Computed values

interstitial O2 in amorphous In-Ga-O (In:Ga = 1:1), void-adjacent site where it sits as triplet O2 in charge state 0, neither O bonded to a metal by r2SCAN (remark: a learned potential made the glass; not checked against measurements, and a related check on crystals missed; one site in one model) -> correlation energy U including structural relaxation 0.03 eV